antifluorite Rh2P(110) on an orthorhombic CaZrO3(100) substrate; r2SCAN+rVV10 (remark: this method failed a lab check: work of separation); ideal work of separation: 1.37 J/m2
cubic RuGe(110) on an orthorhombic Ag2GeO3(001) substrate; r2SCAN+rVV10; ideal work of separation: 2.03 J/m2; shortest distance across the interface: 1.83 angstrom; interfacial dipole shift: -0.98 eV
Fd-3m YPt2(100) on Pa-3 CoS2(100); r2SCAN+rVV10; ideal work of separation: 2.34 J/m2; shortest distance across the interface: 2.28 angstrom; Φ(YPt2) − Φ(CoS2): -1.67 eV
Fd-3m NdMg2(110) on Ia-3d Gd3Ga5O12(110); r2SCAN+rVV10 (remark: this method failed a lab check: work of separation); ideal work of separation: 2.76 J/m2